With r2SCAN on HSE06 geometries, we obtain for Y on La's site next to Y on La's site in hexagonal La2O3 (space group P-3m1) (charge +1, spin 1/2, about Cs symmetry, nucleus: La with 7 O at 2.36 to 2.69 Å, 2.64 Å from the atom with the most spin) (remark: the isotropic part lacks core polarization) an isotropic ¹³⁹La hyperfine coupling a of -15.1 MHz and an axial ¹³⁹La hyperfine coupling b (A∥ = a + 2b) of -1.18 MHz.